## trigonal Zr8Al4CN3 (P-3m1)
PET-OMat-S (machine-learned potential) results
lowest optical phonon frequency at Γ (imaginary shown as negative): 44.53 cm-1

## rhombohedral Zn2SnGeO6 (R3)
MACE-MPA-0+D3(BJ) (machine-learned potential) results
lowest optical phonon frequency at Γ (imaginary shown as negative): 113.8 cm-1

## In2Ga2N3Sb (P1)
SevenNet-l3i5 (machine-learned potential) results
lowest optical phonon frequency at Γ (imaginary shown as negative): 37.72 cm-1

## rhombohedral W3Mo4 (R3m)
PET-OMat-S (machine-learned potential) results
lowest optical phonon frequency at Γ (imaginary shown as negative): 30.07 cm-1

## monoclinic MgZnB4C4 (P2/m)
SevenNet-0 (machine-learned potential) results
lowest optical phonon frequency at Γ (imaginary shown as negative): 37.51 cm-1

## tetragonal KLaFeTaO6 (P4mm)
MACE-MPA-0 (machine-learned potential) results
remark: not the ground state
lowest optical phonon frequency at Γ (imaginary shown as negative): 28.19 cm-1

## hexagonal Ta2WN3 (P-62m)
MACE-MPA-0 (machine-learned potential) results
lowest optical phonon frequency at Γ (imaginary shown as negative): 54.41 cm-1

## GaAs, uniaxial ε_[111] = -4.5%, ε_⊥ = 0
revPBE results
lowest optical phonon frequency at Γ (imaginary shown as negative): 262.7 cm-1

## Cd3SSeTe (Cm)
PET-OMAD-S (machine-learned potential) results
lowest optical phonon frequency at Γ (imaginary shown as negative): 35.20 cm-1

## zincblende GaN, biaxially strained by -2.4% in the (110) plane
PBE results
lowest optical phonon frequency at Γ (imaginary shown as negative): 533.9 cm-1

## rhombohedral InGaTe2 (R-3m)
LDA results
lowest optical phonon frequency at Γ (imaginary shown as negative): 88.42 cm-1

## monoclinic CuInF4 (C2/m), biaxially strained by -2.4% in the (001) plane
PBEsol results
lowest optical phonon frequency at Γ (imaginary shown as negative): 27.87 cm-1

## tetragonal Zr2PtNi (P4/mmm)
PET-OMat-S (machine-learned potential) results
lowest optical phonon frequency at Γ (imaginary shown as negative): 60.42 cm-1

## cubic HfCo2 (Fd-3m)
PET-OMat-S (machine-learned potential) results
lowest optical phonon frequency at Γ (imaginary shown as negative): 114.5 cm-1

## WMoS2Se2, sheet, +3.2% uniaxial strain along a shortest lattice vector, other dimensions held
PET-MAD-S 1.6+D3(BJ) (machine-learned potential) results
lowest optical phonon frequency at Γ (imaginary shown as negative): 115.8 cm-1

## tetragonal HfZrGa6 (I4mm)
PET-OMat-S (machine-learned potential) results
lowest optical phonon frequency at Γ (imaginary shown as negative): 66.44 cm-1

## monoclinic HfZr2O6 (C2)
PET-OMat-S (machine-learned potential) results
lowest optical phonon frequency at Γ (imaginary shown as negative): 30.25 cm-1

## trigonal SiGe (P3m1), under 2 GPa pressure
GFN1-xTB (tight binding) results
lowest optical phonon frequency at Γ (imaginary shown as negative): 44.96 cm-1

## orthorhombic TiTaGe2 (Pmm2)
PET-OMAD-S (machine-learned potential) results
lowest optical phonon frequency at Γ (imaginary shown as negative): 87.61 cm-1

## C, two-dimensional crystal, uniaxially strained in-plane by +4%, normal to a shortest lattice vector, remaining dimensions unchanged
AM05 results
lowest optical phonon frequency at Γ (imaginary shown as negative): 877.4 cm-1

## hexagonal BAs (P63/mmc), biaxially strained by +1.5% in the (0001) plane
GFN1-xTB (tight binding) results
lowest optical phonon frequency at Γ (imaginary shown as negative): -180.6 cm-1

## Ca2ZrSnO6 (P4/mmm)
PBE results
lowest optical phonon frequency at Γ (imaginary shown as negative): -138.5 cm-1

## orthorhombic BaSrSnTiO6 (Pmmm)
SevenNet-0 (machine-learned potential) results
lowest optical phonon frequency at Γ (imaginary shown as negative): -244.9 cm-1

## rhombohedral Ga2PAs (R3m), constrained to the In2PAs lattice
GFN1-xTB (tight binding) results
lowest optical phonon frequency at Γ (imaginary shown as negative): 65.90 cm-1